Crystal  Case  Method  Remark  Core-level C 1s binding-energy shift (relative to C bonded to H and 2 C in gaseous pyridine, 1.39 and 1.39 Å from its heavy neighbours) [eV]
α-cristobalite SiO2(101) with 4.9 single silanols per nm²  C atom (in a molecule with no bond to the surface; bonded to H and 2 C; one of 3 alike) of intact adsorbed pyridine, coverage 0.61 per nm²  HSE06 ΔSCF on r2SCAN+rVV10 geometries  not checked against measurements  0.08